Computed values

the arsenic vacancy with 2 added fluorine atoms near the interface of Al2O3 on As-terminated In0.5Ga0.5As(001) (1.1 Å into the In0.5Ga0.5As from interface 1, the upper As-terminated (001) face of In0.5Ga0.5As against Al2O3) was studied in HISS (remark: one site in one model; shallow levels aren't counted), where its stable charge across the gap of In0.5Ga0.5As equals 1 e.
As on Ga's site near the interface of pseudomorphic In0.5Ga0.5As on InP(001) (8.1 Å into the In0.5Ga0.5As from interface 1, at a site bonded to 4 As) was studied in r2SCAN (remark: one site in one model; shallow levels aren't counted), where its stable charge across the gap of In0.5Ga0.5As equals 1 e.